DFT results

1. hydroxylated monoclinic HfO2(-111), with 2.3 terminal OH and 2.3 bridging OH per nm², Br atom (bonded to Si, and to 2 Hf of the surface) of intact adsorbed SiBr4, coverage 0.76 per nm²: r2SCAN ΔSCF on r2SCAN+rVV10 geometries (remark: not checked against measurements; partly dissociated, with a bond stretched by over 18%; at best metastable, as a reacted form is lower) core-level Br 3d5/2 binding-energy shift (relative to Br bonded to Si in gaseous SiBr4) -2.82 eV, initial-state part of the Br 3d5/2 shift (relative to Br bonded to Si in gaseous SiBr4) -1.29 eV, final-state (screening) part of the Br 3d5/2 shift (relative to Br bonded to Si in gaseous SiBr4) -1.53 eV
2. clean CoSi2(111) with the surface stacking sequence Si/Co/Si, Br atom (in Br3Ti; bonded to Ti) of reacted TiBr4 (split into Br3Ti (on Co and Si) and Br (on Co and Si)), coverage 0.91 per nm²: PBEsol ΔSCF on r2SCAN+rVV10 geometries (remark: not checked against measurements; other products may be lower) core-level Br 3d5/2 binding-energy shift (relative to Br bonded to Ti in gaseous TiBr4, after adding the adsorbate-free surface's work function) -2.66 eV
3. bare m-ZrO2(-111) surface, Br atom (in Br3Si; bonded to Si; one of 2 alike) of reacted SiBr4 (split into Br3Si (on O and Zr) and Br (on Zr)), coverage 0.75 per nm²: r2SCAN ΔSCF on r2SCAN+rVV10 geometries (remark: not checked against measurements; other products may be lower) core-level Br 3d5/2 binding-energy shift (relative to Br bonded to Si in gaseous SiBr4) -0.79 eV, initial-state part of the Br 3d5/2 shift (relative to Br bonded to Si in gaseous SiBr4) 0.11 eV, final-state (screening) part of the Br 3d5/2 shift (relative to Br bonded to Si in gaseous SiBr4) -0.90 eV
4. (111)-oriented bixbyite Y2O3 with a bare surface, Br atom (bonded to 3 Y of the surface) of reacted HBr (split into Br (on Y) and H (on O)), coverage 0.52 per nm²: r2SCAN ΔSCF on r2SCAN+rVV10 geometries (remark: not checked against measurements; other products may be lower) core-level Br 3d5/2 binding-energy shift (relative to Br bonded to H in gaseous HBr) -3.62 eV, initial-state part of the Br 3d5/2 shift (relative to Br bonded to H in gaseous HBr) -1.45 eV, final-state (screening) part of the Br 3d5/2 shift (relative to Br bonded to H in gaseous HBr) -2.17 eV
5. hydroxylated anatase TiO2(001), with 4.7 terminal OH per nm², Br atom (in Br2HOTi; bonded to Ti; one of 2 alike) of the adsorbed product of the step O-TiBr3* + H2O → O-TiBr2(OH)* + HBr (earlier: TiBr4 binds at O-H and loses Br as HBr), coverage 0.78 per nm²: r2SCAN ΔSCF on r2SCAN+rVV10 geometries (remark: not checked against measurements; the real surface's full reconstruction is left out; the product may have lower forms) core-level Br 3d5/2 binding-energy shift (relative to Br bonded to Ti in gaseous TiBr4) -1.77 eV, initial-state part of the Br 3d5/2 shift (relative to Br bonded to Ti in gaseous TiBr4) -0.78 eV, final-state (screening) part of the Br 3d5/2 shift (relative to Br bonded to Ti in gaseous TiBr4) -0.99 eV
6. (0001)-oriented α-Al2O3 with its surface hydroxylated to 15.3 bridging OH per nm², Br atom (in AlBr2; bonded to Al; accepting an H bond from O; one of 2 alike) of the adsorbed product of the step O-H* + AlBr3 → O-AlBr2* + HBr, coverage 0.73 per nm²: HSE06 ΔSCF on r2SCAN+rVV10 geometries (remark: not checked against measurements; the product may have lower forms) core-level Br 3d5/2 binding-energy shift (relative to Br bonded to Al in gaseous AlBr3) -3.93 eV